DFT results

Formula	System	Functional	Remark	Core-level Si 2p binding-energy shift (relative to the mean line inside the Si without the defect) [eV]
SiO2/Si(001) (model 3)	Si atom (bonded to 1 H at 1.59 Å and 3 Si at 2.33 to 2.34 Å; bonded to the added H; 8.6 Å into the Si from the interface) at interstitial H (charge +1; 8.3 Å into the Si from the interface) in a stack	HSE06 ΔSCF	atoms' shifts narrowly missed their lab check; one small model of the interface; the frozen core made Si's shifts 12% too large in test molecules	1.14